DFT results

otherwise H-covered Si(001)-(2×1) with SB steps (nonrebonded), reaction Cl* + H* → HCl(g) (recombinative desorption) at two neighbouring atoms of a step's edge (Si-Cl and Si-H), surface cell area 4.73 nm²; r2SCAN+rVV10 (remark: its electronic state is in doubt); zero-point correction to ΔE_rxn, to the separated products -0.08 eV
O2(ads) on the mixed Mo–Si termination of tetragonal MoSi2(110); detailed balance with unit sticking on optB88-vdW//rev-vdW-DF2 (remark: the same calculation in rev-vdW-DF2 missed its lab check on binding energies; some starts fell apart, so it may be short-lived); log10 of the desorption rate constant in s⁻¹ at 200 °C -13.4; log10 of the desorption rate constant in s⁻¹ at 300 °C -8.2; log10 of the desorption rate constant in s⁻¹ at 400 °C -4.5